Computed values

Crystal & Method & H(products) − H(reactants) at 298 K [kJ mol⁻¹] \\
\hline
homogeneous gas reaction Sn(CH$_3$)$_4$ + SiF$_2$ → Sn(SiF$_2$CH$_3$)(CH$_3$)$_3$ (bond insertion) & PBE0-D3(BJ)//ωB97X-D3(BJ) & -190.3 \\